Task: estimate the r²SCAN result for Sn at the Al position (Sn_Al) in Ag₄Zn₂Al (Cmmm, #65) (1 in 4) (remark: doubtful).
Answer: substitution energy E_sub 0.5 eV

Q: What does r²SCAN give for La₂Rh₂Pd (Immm, #71)?
A: The electronic density of states near the Fermi level (within about 0.2 eV) is 0.412 states/eV per atom.

Q: What does rVV10 give for a sheet of PbGeI4 (C2/m) (4 layers)?
A: The energy of cleavage is 0.3 J/m².

Q: What does DSH give for a neutral Al vacancy (site 3 of 4) in InGa2Al4N7 (R3m) (42-atom cell) (remark: doubtful)?
A: The calculated maximum gap around the Fermi energy is 0.803 eV.

Task: estimate the r²SCAN result for the (11-20) surface of TaCu2 (P6/mmm) (6.3 Å film).
Answer: surface formation energy 2.4 J/m²

Q: What does GGA-PBEsol give for MnAu₃ (100) (I4/mmm, #139) (4.0 Å film)?
A: The magnetic moment per atom is 1.1 μ_B/atom.

Task: estimate the GGA-PBEsol result for InSn₃Se₄ (110) (P4/mmm, #123) (11.8 Å film) (remark: doubtful: the cells may differ in a second way, such as a distortion that only some of them made, so their differences needn't come from the stated change).
Answer: electronic density of states near the Fermi level (within about 0.2 eV) 0.194 states/eV per atom

Task: estimate the PBEsol+DMFT result for VNiGa (I4mm, #107).
Answer: largest screened d-shell local moment in the paramagnetic phase 0.313 μ_B and maximum instantaneous local moment of a d shell 1.921 μ_B

Task: estimate the r²SCAN+D3(BJ)-ATM result for Ba₃Se₂Po (101̄0) (P3̄m1, #164) (12.3 Å film).
Answer: E_vac − E_CBM 2.5 eV

Task: estimate the PET-OMAD-S (machine-learned potential) result for a neutral Y-site vacancy (V_Y) (site 1 of 4) in Y₄ScSe₇ (Cm, #8) (36-atom cell, from the pure elements).
Answer: formation energy 3.5 eV

Q: What does DFT-LDA give for neutral Ge on the Tl site (Ge_Tl) in Tl₂MnGeCl₆ (R3̄, #148) (30-atom cell) (remark: not the ground state)?
A: The calculated maximum gap around the Fermi energy is 0.934 eV and the calculated highest occupied to lowest unoccupied eigenvalue gap is 0.209 eV.

Task: estimate the optB86b-vdW result for Ir₂Si (001) (Pnma, #62) (15.3 Å film).
Answer: vacuum work function 5.2 eV